First-principles data

trigonal AuCuSn2 (P3m1), Ag at the Cu position (Ag_{Cu}) (site 3 of 3), on 1 of 9 sublattice sites by PBEsol → lattice constant a 4.239 Å, lattice constant c 15.88 Å, mean distance from the doped site to its 8 nearest neighbours 2.775 Å, change in volume per atom 1.220 %
VNi2, slab cut parallel to the (001) plane, thickness: approx. 8 Å by PBEsol → lattice constant a 2.497 Å, lattice constant b 3.518 Å, mean distance to the nearest neighbour 2.458 Å, height between the outermost atoms 6.155 Å
trigonal ordered ZnSe0.5Te0.5 (P3m1) by PBE → lattice constant a 4.211 Å, lattice constant c 20.74 Å
HfSnSi2O8 (I-4m2), Sb substituting for Si (site 2 of 2), 1 in 6 by PBEsol → lattice constant a 6.614 Å, lattice constant c 6.167 Å, mean distance from the doped site to its 4 nearest neighbours 1.899 Å, change in volume per atom 4.845 %
Ge5SiAsP5, two-dimensional (2D) nanosheet by PBE → lattice constant a 3.658 Å, lattice constant b 21.46 Å, height between the outermost atoms 5.007 Å
GeSiCSn (R3m) by PBEsol → lattice constant a 3.728 Å, lattice constant c 18.39 Å
YSc2N3 (C2/m) by PBE → lattice constant a 5.709 Å, lattice constant b 9.867 Å, lattice constant c 3.279 Å
SrNi2As2 (I4/mmm), P substituting for As, under +3% of biaxial strain in the (001) plane (on the ordered crystal's own axes), 25% P by PBE → lattice constant a 4.279 Å, lattice constant c 9.952 Å, mean distance from the doped site to its 4 nearest neighbours 2.241 Å, change in volume per atom -2.004 %